Simulation summary

ZnGaInO4 (P2/m, No. 10), S_{O}, Ga and Zn ordered in rows, charge 0, on the O site with 1 Ga at 1.94 Å and 3 In at 2.21 to 2.23 Å, atom: Ga with 4 O at 1.91 to 1.93 Å and 1 S at 2.23 Å, 2.2 Å from the defect by r2SCAN ΔSCF (remark: such values missed their lab check, which had only other elements) -> Ga 2p XPS chemical shift relative to the defect-free host 0.05 eV, initial-state component of the gallium 2p XPS chemical shift, referenced to the defect-free host 0.25 eV, final-state contribution to the Ga 2p core-level shift relative to the perfect crystal -0.20 eV